Simulation summary

When Sn2ZrS4Te2 (P-3m1) (uniaxially strained by -2.25% along [11-20]) is calculated with HSE06, the mean density of states in a window of roughly ±0.2 eV centred on EF is 0.188 states/eV per atom. When ordered In0.75Ga0.25Se (R3m) (+2% (0001) biaxial strain) is calculated with rev-vdW-DF2, the strain energy per atom is 4.928 meV/atom and the half-trace of the in-plane stress tensor (compression negative) is 1.386 GPa. When RuCu4Au4 (I4/mmm) is calculated with PBEsol (remark: without LO-TO splitting), the highest-frequency Γ mode without LO–TO splitting is 211 cm^-1. We ran r2SCAN on Mn2SeTe (Pmmn) (remark: not the ground state) and found that its net spin moment is 2.5 μB/atom.